First-principles data

Q: What does r²SCAN+D3(BJ) give for GaAlSTeSe [No. 1] (P1 atomic arrangement with 36% mixed pairs) (remark: doubtful: it includes the strain energy of another functional's geometry)?
A: The energy per atom referenced to the P1-ordered phase with 71% unlike pairs is -0.251 meV per atom.

Q: What does PET-MAD-S 1.6 (machine-learned potential) give for Ag2SnGeSi2P6 [P1] (P1 order with 57% unlike pairs)?
A: The energy per atom referenced to the P1-ordered phase with 71% unlike pairs is -1.247 meV per atom.